First-principles data

Formula, Symmetry, System, Theory, Result
dicalcium cuprate, Immm, +1% uniaxial strain along [001], r²SCAN, maximum distance from O to its first-shell neighbors 1.953 angstrom; mean strain normal to the load axis -0.291 %
AgNCO, Cmcm, -1% biaxial strain in the (100) plane, r2SCAN+D3(BJ), maximum distance from O to its first-shell neighbors 1.230 angstrom